crystal & space group & functional & remark & result & expt. \\
\hline
Al2 Ge1 Se8 Zn3 & P-4 & HSE06 hybrid DFT & - & calculated VBM–CBM gap 2.1 eV & - \\
O8 Ru3 Sr2 & C2/m & r2SCAN meta-GGA & - & magnetic moment 0.0 μB/atom & - \\
Gd1 Li1 O4 Si1 & P4122 & r2SCAN meta-GGA & the magnetic order is undecided & magnetic moment 0.0 μB/atom & - \\
In1 Te2 Ti1 & R-3m & r²SCAN+rVV10 & - & atomic volume 28 Å3/atom & - \\
Al2Mo3O12 & Pbcn & r2SCAN meta-GGA & - & self-trapped hole (STH) binding energy 0.44 eV; hole polaron level depth (ε_pol − E_VBM) 1.32 eV & - \\
(2 0 1)-oriented Sc3 Se4 surface & Cmmm & r2SCAN meta-GGA & - & surface energy σ 0.5 J/m² & - \\
Bi4Ru6O19 & P1 & r2SCAN meta-GGA & - & magnetic moment 0.0 μB/atom & - \\
Cu3AsS4 & I-42m & r2SCAN meta-GGA & - & modulus of rigidity 36 GPa; Young's modulus of elasticity 93 GPa & Cu3AsS4 (phase not stated): shear modulus 47.5 GPa (298 K, ultrasound), Young's modulus 132 GPa (298 K) \\